Simulation summary

crystal, system, functional, remark, Hf 4f7/2 chemical shift referenced to the substrate's own Hf 4f7/2 line [eV]
surface-hydroxylated m-HfO2(-111) (2.3 OH_t and 2.3 OH_br per nm²), "surface Hf atom (bonded to 6 O, and to Br of the adsorbate; 1.9 Å below the adsorbate-free surface's top heavy atom) beside intact adsorbed Br2, adsorption density 0.76 nm⁻²", PBEsol ΔSCF on r²SCAN+rVV10 geometries, "its lab check passed, but had no case like this; less sure for a transition metal in a compound", 0.14